Simulation summary

r2SCAN meta-GGA predicts that Sc at the Σ13 (431)[-111] symmetric tilt grain boundary in bcc Mo (one solute atom per 1.01 nm²) (remark: not checked against measurements) has a free-surface segregation energy, ΔE_seg^FS, relative to substitutional solute in bulk Mo, for the lowest-energy site on either fracture surface (negative = segregation favored) of -1.27 eV.
r2SCAN meta-GGA predicts that Zr-segregated Mo(110)/3C-SiC(111) coincidence interface, Si-terminated (interfacial solute density of one atom per 0.84 nm², 6:5 surface cells in coincidence at 19.5°, SiC side strained by 2.3% and 0.2%) (remark: not checked against measurements; an idealized interface, with no sites tried inside the SiC) has a free-surface segregation energy of a substitutional solute in molybdenum, segregated to the Mo fracture surface (negative if bound) of -1.07 eV.